Simulation summary

formula	symmetry	case	method	remark	result
B5N3PAs	Imm2, No. 44	pressurized to 8 GPa	PBEsol	-	minimum optical phonon frequency ω_min at the Γ point (imaginary modes negative) 165.0 1/cm
Pt2TiMg	P4/mmm, No. 123	-	SCAN+rVV10	-	density of states N(E) averaged over approximately E_F ± 0.2 eV 0.327 states/eV per atom; degree of spin polarisation around E_F 28.43 %; largest single-site spin moment (m_max) 0.475 Bohr magnetons
LiSO3F	C2/m, No. 12	-1.5% biaxial strain parallel to (001)	r2SCAN+D3(BJ)	without LO-TO splitting	highest Γ-point phonon frequency 1344 1/cm
LiNi7	Fm-3m	-	LDA (VWN)	-	density of states N(E) averaged over approximately E_F ± 0.2 eV 1.189 states/eV per atom; degree of spin polarisation around E_F -59.71 %; largest single-site spin moment (m_max) 0.558 Bohr magnetons
Hf2VSe4Te2	P3m1	-	LDA	-	net spin moment 0.13 μB per atom
AlCd2CuS4	I-4, No. 82	-	PBEsol	doubtful	ε(0) 9.8
AlAu6Mo	P4/mmm, No. 123	-	HISS	not the ground state; doubtful	atomic volume 17.4 Å³/atom
Sr3SeTe2	P-3m1, No. 164	-	MACE-MPA-0 (machine-learned potential)	-	Hill shear modulus 22.14 GPa; Hill Young's modulus E_H 54.81 GPa; C11 62.31 GPa; C12 18.56 GPa; C13 23.62 GPa; C33 57.49 GPa